Cd_Ge in Ge2As2Te5 (P-3m1) (1 in 8) was studied in CAM-B3LYP, where its calculated maximum gap around the Fermi energy equals 2.553 eV and its calculated occupied-unoccupied gap equals 2.553 eV.